Relaxed structures from a DFT study of As on B's site next to a vacancy of B in BAs (F-43m)

They can include metastable forms and reference structures, such as a clean host or a free molecule. Learned potentials proposed many of the starting structures, and made any amorphous part.

A periodic cell (As129B126, net moment 1 μB), relaxed in HSE06:
255
Lattice="-9.5425 9.5425 9.5425 9.5425 -9.5425 9.5425 9.5425 9.5425 -9.5425" pbc="T T T"
As 8.176 8.22 -8.177
B 7.096 9.558 -7.097
As 5.966 13.114 -5.967
As 5.925 8.345 -5.925
B 4.772 4.781 -4.773
B 7.156 7.156 -4.763
B 4.778 14.301 -4.779
B 4.748 9.545 -4.749
As 3.583 3.592 -3.584
As 5.964 5.966 -3.573
As 10.735 5.961 -3.577
As 8.352 8.348 -3.574
As 3.565 8.351 -3.566
As 5.964 10.731 -3.573
As 3.585 13.107 -3.586
B 4.772 2.408 -2.38
B 2.39 4.784 -2.39
B 7.164 4.779 -2.382
B 11.927 4.771 -2.385
B 4.772 7.162 -2.383
B 9.549 7.159 -2.383
B 2.377 9.543 -2.378
B 7.161 9.541 -2.383
B 4.775 11.921 -2.384
B 2.395 14.293 -2.395
As 1.19 3.606 -1.191
As 5.969 3.591 -1.196
As 10.733 3.576 -1.195
As 3.58 5.972 -1.192
As 8.356 5.969 -1.192
As 1.187 8.353 -1.188
As 5.967 8.351 -1.19
As 3.579 10.733 -1.19
As 1.196 13.113 -1.197
As 3.618 15.464 -1.206
B 2.411 16.672 -0.053
As 0.06 18.962 -0.06
B 2.431 2.439 -0.019
B 7.153 2.389 -0.007
B 11.926 2.379 -0.009
B 0 4.79 0
B 4.785 4.789 -0.003
B 9.544 4.772 -0.001
B 14.302 4.781 0.002
B 2.387 7.163 0.001
B 7.165 7.163 0.002
B -0.005 9.542 0.004
B 4.775 9.543 0.003
B 2.385 11.924 0.001
B 0.002 14.305 -0.003
B 4.788 14.287 0.001
As 5.952 1.193 1.171
As 10.732 1.188 1.185
As 15.491 1.192 1.193
As -1.191 3.594 1.191
As 3.599 3.615 1.201
As 8.349 3.577 1.189
As 13.115 3.569 1.182
As 1.194 5.976 1.197
As 5.973 5.974 1.194
As 10.738 5.962 1.194
As -1.198 8.352 1.197
As 3.581 8.353 1.195
As 8.358 8.351 1.198
As 1.19 10.734 1.194
As 5.971 10.735 1.197
As -1.193 13.117 1.192
As 3.58 13.115 1.193
As 1.2 15.511 1.16
As 1.319 1.325 1.309
B 14.304 -2.386 2.386
B 2.422 -0.012 2.406
B 7.15 0.003 2.374
B 11.925 -0.001 2.381
B -0.011 2.419 2.417
B 4.777 2.39 2.379
B 9.54 2.378 2.376
B 14.308 2.385 2.385
B -2.388 4.774 2.387
B 2.391 4.789 2.393
B 7.161 4.773 2.384
B 11.931 4.752 2.37
B -0.001 7.161 2.387
B 4.777 7.162 2.387
B 9.551 7.159 2.392
B -2.393 9.537 2.392
B 2.383 9.542 2.384
B 7.167 9.545 2.391
B -0.004 11.924 2.388
B 4.771 11.925 2.386
B -2.39 14.301 2.389
B 2.381 14.318 2.378
B 0.007 16.659 2.418
As 8.348 -3.569 3.569
As 13.115 -3.577 3.577
As 1.193 -1.194 3.583
As 5.962 -1.191 3.569
As 10.731 -1.191 3.574
As -1.194 1.192 3.594
As 3.603 1.196 3.594
As 8.345 1.192 3.571
As 13.115 1.188 3.578
As 1.2 3.604 3.601
As 5.969 3.58 3.577
As 10.735 3.563 3.564
As 13.126 5.937 3.555
As -1.192 5.968 3.579
As 3.584 5.975 3.586
As 8.356 5.962 3.578
As -3.593 8.349 3.592
As 1.191 8.352 3.581
As 5.973 8.352 3.579
As -1.2 10.733 3.581
As 3.574 10.734 3.574
As -3.585 13.114 3.584
As 1.191 13.12 3.574
As -1.196 15.477 3.604
B 11.957 7.109 4.744
B 9.545 -4.753 4.756
B 2.388 -2.39 4.77
B 7.154 -2.38 4.765
B 11.925 -2.38 4.77
B 0.004 -0.002 4.777
B 4.782 -0.004 4.779
B 9.539 0 4.767
B -2.386 2.385 4.777
B 2.392 2.387 4.776
B 7.156 2.383 4.771
B 11.926 2.379 4.767
B 9.541 4.745 4.754
B -0.003 4.781 4.783
B 4.776 4.774 4.772
B -2.387 7.152 4.77
B 2.385 7.16 4.774
B 7.169 7.161 4.774
B -4.801 9.516 4.8
B -0.004 9.542 4.772
B 4.763 9.539 4.76
B -2.396 11.918 4.778
B 2.384 11.927 4.768
B 0.001 14.295 4.786
As 8.341 -5.928 5.942
As 10.748 5.921 5.924
As 5.948 10.739 5.939
As 5.956 -3.568 5.958
As 10.733 -3.57 5.962
As 3.579 -1.192 5.964
As 8.347 -1.19 5.961
As 1.2 1.191 5.968
As 5.968 1.192 5.968
As 10.732 1.191 5.963
As -1.182 3.569 5.969
As 3.584 3.582 5.967
As 8.349 3.573 5.962
As -3.556 5.937 5.958
As 1.192 5.97 5.97
As 5.974 5.966 5.965
As -5.995 8.284 5.994
As -1.198 8.349 5.963
As 8.385 8.348 5.962
As 3.578 8.35 5.963
As -3.599 10.729 5.971
As 1.19 10.736 5.961
As -1.199 13.111 5.972
As 3.574 13.124 5.958
B 9.561 -7.103 7.11
B -4.744 7.109 7.128
B 9.595 7.13 7.131
B 7.136 9.53 7.12
B 7.149 -4.753 7.151
B 4.768 -2.382 7.157
B 9.541 -2.38 7.155
B 2.39 -0.001 7.159
B 7.157 0 7.159
B 0.008 2.379 7.158
B 4.774 2.385 7.158
B 9.54 2.381 7.157
B -2.37 4.752 7.154
B 2.385 4.771 7.157
B 7.164 4.776 7.16
B -0.004 7.159 7.157
B 4.771 7.153 7.154
B -2.395 9.54 7.154
B 2.383 9.542 7.151
B -0.003 11.923 7.16
B 4.766 11.929 7.15
As -7.97 8.323 7.97
As 8.233 -8.217 8.222
As 5.941 -5.939 8.341
As 3.572 -3.572 8.349
As 8.345 -3.567 8.348
As -3.564 3.563 8.349
As -1.195 5.962 8.347
As 3.576 5.962 8.35
As 8.382 5.969 8.342
As -3.594 8.34 8.331
As 5.959 8.349 8.348
As 1.189 8.351 8.345
As -1.199 10.731 8.347
As 3.574 10.733 8.341
As -6.003 10.767 8.293
As 1.197 -1.191 8.352
As 5.961 -1.19 8.351
As -1.185 1.188 8.353
As 3.58 1.193 8.352
As 8.348 1.191 8.352
As 1.194 3.576 8.351
As 5.967 3.578 8.35
B 2.385 -2.383 9.545
B 7.154 -2.382 9.543
B 0.005 -0.001 9.546
B 4.77 0 9.546
B -2.377 2.378 9.544
B 2.382 2.38 9.545
B 7.154 2.382 9.546
B 0 4.772 9.54
B 4.755 4.753 9.541
B 7.124 7.117 9.535
B -2.392 7.159 9.533
B 2.383 7.159 9.536
B -0.004 9.541 9.537
B 4.765 9.541 9.538
B -4.796 9.554 9.501
B 7.125 -7.124 9.553
As 5.963 -3.574 10.734
As 3.579 -1.193 10.74
As 1.195 1.188 10.741
As 5.961 1.19 10.741
As -1.189 3.577 10.735
As 3.57 3.568 10.741
As 5.938 5.934 10.738
As -3.578 5.962 10.728
As 1.191 5.969 10.729
As -5.963 8.347 10.699
As 3.573 8.348 10.732
As -1.199 8.351 10.727
B 4.772 -2.39 11.928
B 2.388 -0.002 11.936
B 0.006 2.389 11.931
B 4.763 2.376 11.938
B -2.384 4.773 11.924
B 2.381 4.78 11.92
B -4.775 7.161 11.916
B -0.003 7.163 11.919
As 1.211 -1.202 13.135
As -1.171 1.194 13.132
As 3.571 1.187 13.141
As -3.578 3.58 13.115
As 1.195 3.591 13.115
As -5.965 5.966 13.111
B 0.041 0.012 14.338
B -2.38 2.39 14.307
B 2.379 2.408 14.312
B -4.772 4.774 14.308
As 1.25 1.224 15.545

A periodic cell (As129B126, charge -1), relaxed in HSE06:
255
Lattice="-9.5425 9.5425 9.5425 9.5425 -9.5425 9.5425 9.5425 9.5425 -9.5425" pbc="T T T"
As 8.357 7.927 -7.927
B 7.152 9.477 -7.122
As 8.279 6.005 -6.005
As 13.103 5.97 -5.97
As 10.693 8.312 -5.986
As 5.969 13.111 -5.964
As 5.926 8.34 -5.922
As 8.356 10.703 -5.948
B 4.765 4.765 -4.765
B 9.522 4.812 -4.812
B 4.775 14.307 -4.774
B 7.116 7.136 -4.742
As 8.352 3.6 -3.6
As 13.11 3.587 -3.588
As 5.943 5.962 -3.556
As 10.731 5.983 -3.604
As 3.565 8.348 -3.565
As 8.348 8.347 -3.589
As 5.964 10.73 -3.577
As 3.581 13.113 -3.581
B 4.771 2.385 -2.385
B 9.537 2.395 -2.395
B 14.3 2.391 -2.391
B 2.385 4.777 -2.386
B 7.154 4.77 -2.386
B 11.914 4.782 -2.399
B 4.755 7.154 -2.37
B 9.539 7.158 -2.393
B 2.379 9.54 -2.38
B 7.16 9.536 -2.387
B 4.775 11.922 -2.386
B 2.391 14.299 -2.386
As 1.322 17.76 -1.302
As 3.588 1.188 -1.188
As 8.35 1.199 -1.199
As 13.123 1.191 -1.191
As 1.193 3.593 -1.194
As 5.967 3.578 -1.192
As 10.734 3.582 -1.201
As 15.478 3.602 -1.196
As 3.57 5.969 -1.183
As 8.351 5.964 -1.198
As 5.963 8.348 -1.193
As 10.732 8.35 -1.198
As 1.187 8.351 -1.187
As 3.579 10.731 -1.191
B 4.772 -0.009 0.009
B 9.54 0.005 -0.005
B 14.316 -0.005 0.005
B 2.413 2.414 -0.007
B 7.156 2.384 0.001
B 11.927 2.387 -0.004
B 16.664 2.416 0.005
B -0.003 4.777 0.003
B 4.78 4.782 -0.001
B 9.541 4.77 -0.003
B 14.295 4.786 -0.001
B 2.379 7.158 0.007
B 7.16 7.156 -0.002
B 11.922 7.16 -0.003
B -0.002 9.544 0.004
B 4.773 9.538 0
B 9.541 9.538 -0.002
B 2.391 11.924 -0.002
B 7.162 11.921 -0.001
B 0.039 14.296 -0.001
B 4.785 14.297 0
B 2.42 16.624 0.02
As 18.953 -0.079 0.079
As 3.573 -1.201 1.201
As 8.349 -1.187 1.187
As 13.119 -1.197 1.197
As 5.966 1.193 1.196
As 10.735 1.193 1.189
As 15.527 1.152 1.207
As -1.192 3.582 1.195
As 3.601 3.599 1.202
As 8.35 3.579 1.191
As 13.124 3.572 1.192
As 1.191 5.967 1.2
As 5.97 5.969 1.193
As 10.737 5.96 1.19
As 8.352 8.345 1.19
As -1.19 8.352 1.197
As 3.576 8.352 1.195
As 1.189 10.74 1.192
As 5.969 10.728 1.192
As -1.194 13.131 1.195
As 3.584 13.115 1.195
As 1.151 15.528 1.23
As 1.322 1.301 1.325
B 2.391 14.315 2.348
B 4.77 -2.39 2.389
B 9.542 -2.377 2.377
B 14.3 -2.396 2.396
B 7.157 0 2.387
B 11.926 0 2.384
B -0.012 2.406 2.424
B 4.786 2.395 2.397
B 9.541 2.382 2.382
B 14.326 2.374 2.38
B -2.389 4.771 2.387
B 2.386 4.776 2.393
B 7.161 4.775 2.386
B 11.929 4.765 2.383
B 0 7.159 2.391
B 4.771 7.157 2.385
B 9.543 7.151 2.384
B -2.383 9.545 2.386
B 2.379 9.545 2.382
B 7.16 9.535 2.382
B -0.003 11.935 2.385
B 4.778 11.919 2.376
B 2.42 -0.02 2.461
As 8.347 -3.564 3.564
As 13.111 -3.585 3.585
As 5.962 -1.192 3.579
As 10.733 -1.193 3.575
As 3.606 1.201 3.6
As 8.35 1.192 3.578
As 13.119 1.191 3.578
As 1.197 3.594 3.605
As 5.974 3.586 3.583
As 10.735 3.572 3.573
As -1.191 5.965 3.579
As 3.582 5.968 3.585
As 8.351 5.963 3.578
As 13.124 5.957 3.575
As -3.573 8.349 3.573
As 10.734 8.342 3.575
As 1.194 8.352 3.582
As 5.962 8.35 3.577
As -1.192 10.74 3.578
As 3.568 10.743 3.569
As 8.346 10.734 3.574
As 1.188 13.146 3.559
As 5.957 13.124 3.571
B 9.543 -4.747 4.747
B 4.764 -4.763 4.762
B 7.156 -2.382 4.77
B 11.923 -2.385 4.774
B 2.391 -2.348 4.77
B 0.039 0 4.789
B 4.785 0 4.788
B 9.543 -0.005 4.767
B 14.289 0 4.789
B -2.379 2.377 4.77
B 2.391 2.385 4.786
B 7.161 2.386 4.775
B 11.927 2.382 4.767
B -0.003 4.78 4.784
B 4.775 4.774 4.778
B 9.539 4.758 4.762
B 11.929 7.15 4.766
B -2.382 7.156 4.768
B 2.387 7.159 4.777
B 7.154 7.155 4.772
B -4.762 9.544 4.761
B -0.001 9.546 4.772
B 4.753 9.543 4.756
B 9.54 9.539 4.765
B -2.389 11.929 4.772
B 2.372 11.941 4.76
As 8.344 -5.924 5.924
As 10.739 5.937 5.948
As -5.941 8.341 5.944
As 5.936 10.738 5.94
As 13.117 -5.966 5.966
As 5.957 -3.571 5.961
As 10.731 -3.573 5.963
As 3.584 -1.195 5.97
As 8.348 -1.192 5.964
As 1.191 1.198 5.98
As 5.971 1.193 5.972
As 10.734 1.184 5.958
As -1.19 3.573 5.969
As 3.581 3.581 5.972
As 8.353 3.574 5.969
As -3.568 5.959 5.956
As 1.192 5.969 5.971
As 5.969 5.964 5.973
As 8.35 8.348 5.96
As -1.192 8.351 5.964
As 3.582 8.351 5.97
As -3.575 10.735 5.964
As 1.192 10.743 5.96
B 9.557 -7.095 7.095
B 9.551 2.373 7.148
B -4.756 7.145 7.148
B 9.53 7.118 7.136
B -7.129 9.549 7.128
B 7.121 9.537 7.127
B 7.151 -4.761 7.153
B 4.778 -2.376 7.166
B 9.54 -2.383 7.159
B 2.391 0.002 7.16
B 7.162 0.001 7.164
B 0.008 2.394 7.17
B 4.775 2.385 7.162
B -2.381 4.767 7.156
B 2.385 4.775 7.16
B 7.164 4.773 7.165
B -0.001 7.16 7.16
B 4.783 7.162 7.169
B -2.387 9.541 7.158
B 2.384 9.547 7.156
As 8.231 -8.181 8.181
As 3.568 -3.569 8.342
As -1.191 1.19 8.348
As -3.571 3.57 8.349
As 10.733 3.562 8.345
As -5.936 5.942 8.341
As -3.577 8.346 8.349
As 1.192 8.353 8.35
As 8.346 -3.574 8.351
As 5.969 -1.193 8.357
As 3.579 1.191 8.353
As 8.352 1.194 8.352
As 1.192 3.584 8.358
As 5.964 3.577 8.355
As 8.356 5.947 8.382
As -1.193 5.964 8.35
As 3.577 5.964 8.351
As 5.985 8.335 8.39
B 7.16 -2.383 9.55
B 4.773 0 9.546
B 2.379 2.379 9.545
B 7.16 2.387 9.549
B 0 4.775 9.547
B 4.746 4.753 9.542
B -2.386 7.155 9.543
B 2.384 7.159 9.542
B 7.152 7.122 9.608
As 5.962 -3.577 10.735
As 3.576 -1.195 10.733
As 1.187 1.186 10.733
As 5.963 1.192 10.737
As -1.194 3.578 10.734
As 3.565 3.565 10.737
As 5.926 5.922 10.745
As -3.58 5.963 10.734
As 1.191 5.967 10.736
B 4.771 -2.386 11.928
B 2.379 -0.008 11.927
B -0.002 2.383 11.926
B 4.755 2.37 11.931
B 7.116 4.742 11.949
B -2.386 4.773 11.925
B 2.381 4.769 11.927
As 3.57 1.183 13.116
As 1.188 3.579 13.116
As 5.943 3.556 13.123
B -2.391 2.389 14.303
B 2.385 2.386 14.308
As 1.193 1.193 15.492

A periodic cell (As129B126, charge +1, net moment 2 μB), relaxed in DD-r2SCAN (10.7% exact exchange):
255
Lattice="-9.5469 9.5469 9.5469 9.5469 -9.5469 9.5469 9.5469 9.5469 -9.5469" pbc="T T T"
B 7.127 9.562 -7.127
As 5.944 8.346 -5.944
B 4.775 4.785 -4.776
B 9.551 4.757 -4.759
B 7.161 7.16 -4.765
B 4.762 9.552 -4.763
B 4.773 14.314 -4.774
As 3.585 3.596 -3.586
As 8.351 3.574 -3.572
As 13.122 3.583 -3.584
As 5.967 5.97 -3.575
As 10.74 5.965 -3.577
As 3.574 8.355 -3.575
As 8.356 8.353 -3.575
As 5.969 10.737 -3.577
As 3.584 13.113 -3.584
B 4.778 2.413 -2.381
B 9.545 2.383 -2.383
B 2.393 4.789 -2.393
B 7.169 4.784 -2.384
B 11.933 4.773 -2.385
B 4.775 7.167 -2.386
B 9.552 7.162 -2.384
B 2.383 9.548 -2.384
B 7.164 9.547 -2.384
B 4.777 11.927 -2.385
B 2.391 14.298 -2.391
As 8.349 1.192 -1.194
As 1.194 3.609 -1.194
As 5.976 3.597 -1.195
As 10.738 3.58 -1.194
As 3.583 5.978 -1.193
As 8.359 5.973 -1.192
As 1.191 8.357 -1.191
As 5.97 8.356 -1.191
As 3.582 10.737 -1.192
As 1.194 13.114 -1.194
As 5.978 13.112 -1.192
As 3.607 15.467 -1.191
B 2.442 2.443 -0.025
B 7.156 2.39 -0.005
B 11.93 2.385 -0.003
B 0.001 4.793 -0.002
B 4.79 4.795 -0.005
B 9.547 4.775 0
B 2.388 7.167 0.001
B 7.168 7.167 0.001
B -0.003 9.547 0.002
B 4.777 9.547 0.002
B 2.387 11.927 0.002
B -0.004 14.3 0.003
B 4.791 14.293 0.007
B 2.399 16.644 0.002
As 5.958 1.196 1.179
As 10.737 1.19 1.187
As 15.503 1.193 1.189
As -1.19 3.598 1.189
As 3.608 3.62 1.201
As 8.352 3.58 1.19
As 13.123 3.578 1.189
As 1.195 5.979 1.197
As 5.976 5.979 1.195
As 10.74 5.967 1.194
As -1.197 8.356 1.197
As 3.582 8.357 1.195
As 8.359 8.357 1.197
As 1.191 10.737 1.195
As 5.972 10.739 1.197
As -1.198 13.114 1.197
As 3.581 13.116 1.197
As 1.194 15.485 1.193
As 1.346 1.338 1.316
As -1.329 17.759 1.328
B 9.545 -2.38 2.378
B 2.428 -0.015 2.415
B 7.155 0.002 2.379
B 11.931 0 2.383
B -0.01 2.421 2.414
B 4.78 2.392 2.383
B 9.544 2.38 2.378
B 14.317 2.389 2.387
B -2.391 4.779 2.39
B 2.392 4.793 2.392
B 7.162 4.775 2.384
B 11.929 4.765 2.381
B -0.002 7.166 2.39
B 4.778 7.165 2.388
B 9.55 7.162 2.39
B -2.391 9.549 2.39
B 2.384 9.546 2.386
B 7.168 9.549 2.391
B -0.002 11.927 2.391
B 4.775 11.928 2.388
B -2.39 14.308 2.39
B 2.386 14.306 2.395
B 0.014 16.661 2.423
As 8.352 -3.568 3.57
As 13.122 -3.577 3.579
As 1.195 -1.194 3.589
As 5.966 -1.192 3.573
As 10.737 -1.191 3.576
As -1.189 1.193 3.591
As 3.607 1.199 3.601
As 8.349 1.192 3.574
As 13.124 1.19 3.577
As -3.579 3.577 3.578
As 1.203 3.607 3.601
As 5.972 3.583 3.58
As 10.738 3.565 3.568
As -1.195 5.972 3.582
As 3.585 5.978 3.587
As 8.357 5.965 3.578
As 13.13 5.952 3.57
As -3.586 8.352 3.585
As 1.192 8.357 3.583
As 5.973 8.355 3.58
As -1.197 10.738 3.584
As 3.575 10.738 3.576
As -3.586 13.122 3.585
As 1.192 13.116 3.586
As -1.199 15.484 3.607
As 3.579 15.512 3.575
B 4.773 -4.772 4.771
B 9.551 -4.751 4.756
B 2.391 -2.392 4.776
B 7.159 -2.382 4.768
B 11.932 -2.38 4.771
B 0.003 -0.001 4.78
B 4.785 -0.005 4.783
B 9.544 0 4.769
B -2.388 2.389 4.776
B 2.391 2.389 4.78
B 7.158 2.381 4.772
B 11.932 2.381 4.769
B 9.54 4.746 4.756
B -0.005 4.785 4.785
B 4.775 4.775 4.773
B 11.929 7.139 4.765
B -2.391 7.162 4.777
B 2.385 7.164 4.776
B 7.166 7.16 4.775
B -0.003 9.546 4.776
B 4.763 9.542 4.761
B -4.787 9.556 4.786
B -2.39 11.931 4.778
B 2.385 11.928 4.776
As 8.346 -5.927 5.938
As 10.738 5.92 5.939
As -5.942 8.295 5.941
As 5.946 10.746 5.939
As 5.96 -3.569 5.961
As 10.739 -3.569 5.964
As 3.579 -1.192 5.969
As 8.351 -1.19 5.964
As 1.197 1.194 5.971
As 5.97 1.191 5.971
As 10.738 1.19 5.965
As -1.189 3.578 5.97
As 3.583 3.583 5.971
As 8.35 3.569 5.965
As -3.571 5.952 5.963
As 1.193 5.973 5.973
As 5.971 5.965 5.967
As 8.378 8.347 5.964
As -1.197 8.355 5.969
As 3.578 8.355 5.967
As -3.587 10.747 5.975
As 1.19 10.739 5.969
B 9.571 -7.104 7.104
B 9.544 7.097 7.147
B 7.131 9.532 7.118
B 7.154 -4.754 7.154
B 4.77 -2.383 7.162
B 9.546 -2.38 7.158
B 2.387 -0.001 7.163
B 7.16 -0.001 7.163
B 0.002 2.385 7.163
B 4.77 2.381 7.161
B 9.544 2.38 7.159
B -2.381 4.765 7.164
B 2.384 4.773 7.16
B 7.151 4.759 7.16
B -4.766 7.139 7.164
B -0.004 7.163 7.162
B 4.771 7.155 7.156
B -2.393 9.548 7.159
B 2.384 9.546 7.159
B 4.767 11.936 7.156
As -8.069 8.199 8.068
As 5.945 -5.94 8.343
As -3.587 8.354 8.349
As 3.575 10.742 8.349
As -5.985 10.767 8.297
As 3.574 -3.574 8.353
As 8.349 -3.568 8.352
As 1.195 -1.192 8.356
As 5.963 -1.19 8.355
As -1.188 1.19 8.356
As 3.578 1.192 8.356
As 8.352 1.19 8.355
As 1.193 3.58 8.355
As 5.961 3.569 8.354
As 8.353 5.937 8.352
As -1.195 5.967 8.353
As 3.576 5.965 8.353
As 1.19 8.355 8.351
As 5.957 8.353 8.351
B 2.385 -2.384 9.55
B 7.156 -2.381 9.549
B 0.004 0 9.55
B 4.77 -0.001 9.55
B -2.379 2.38 9.55
B 2.382 2.383 9.548
B 7.155 2.38 9.549
B -0.001 4.774 9.546
B 4.758 4.757 9.542
B 7.124 7.115 9.532
B -2.391 7.162 9.543
B 2.384 7.162 9.541
As -9.468 9.478 9.467
B -0.004 9.547 9.543
B 4.766 9.546 9.543
B -4.795 9.559 9.516
B 7.132 -7.125 9.556
B 4.761 -4.762 9.551
As 5.964 -3.575 10.741
As 3.577 -1.192 10.743
As 1.193 1.192 10.744
As 5.962 1.191 10.744
As -1.191 3.58 10.741
As 3.571 3.574 10.742
As 5.939 5.938 10.746
As -3.579 5.965 10.737
As 1.191 5.973 10.734
As -5.965 8.347 10.716
As -1.198 8.357 10.734
As 3.575 8.353 10.737
B 4.769 -2.385 11.938
B 2.387 0.001 11.939
B 0.005 2.39 11.937
B 4.768 2.384 11.937
B -2.385 4.775 11.931
B 2.383 4.784 11.924
B -4.776 7.16 11.927
B 4.764 7.16 11.932
As 1.198 -1.193 13.133
As -1.18 1.196 13.135
As 3.572 1.2 13.134
As -3.581 3.583 13.121
As 1.195 3.597 13.117
B 0.03 0.012 14.341
B -2.383 2.392 14.313
B 2.381 2.413 14.315
As 1.248 1.22 15.531
As -1.316 1.338 17.747
